DFT results

- triclinic C$_{11}$H$_{20}$N$_2$O$_3$ (space group P1): rVV10 formation energy -0.35 eV per atom